Computed values

chalcopyrite cadmium tin phosphide (space group I-42d, No. 122)
functional: HSE12
theoretical smallest direct gap: 1.432 eV
lab value: band gap = 1.17 eV (chalcopyrite)

Ga7P3As3Sb (space group R3m, No. 160), -1.2% uniaxial deformation along [0001]
functional: r2SCAN
theoretical smallest direct gap: 0.202 eV

AgGaSO5 (space group C2/c, No. 15)
functional: HSE06
theoretical smallest direct gap: 4.034 eV

TiSi4C5 (space group I-4, No. 82)
functional: HSE06
theoretical smallest direct gap: 2.729 eV

KLaSSe (space group R3m)
functional: r2SCAN
theoretical smallest direct gap: 3.071 eV

Mg2SiO4 (space group I-42d), at 1.5 GPa
functional: LDA
theoretical smallest direct gap: 5.173 eV
lab value: Mg2SiO4 (forsterite, Pnma) at ambient pressure: band gap = 8.4 eV (single crystal)

CdHfN2 (space group R-3m, No. 166)
functional: SOGGA
theoretical smallest direct gap: 1.105 eV

iodine trichloride (space group P-1, No. 2), external pressure of 4 GPa
functional: LDA
theoretical smallest direct gap: 1.361 eV